Calculated properties

## B<sub>6</sub>Ti<sub>2</sub>V (space group R-3m)
LAK results
remark: doubtful: it includes the strain energy of another functional's geometry
alloy formation enthalpy from the P6/mmm parent compounds TiB<sub>2</sub> and VB<sub>2</sub>: 6.768 meV/atom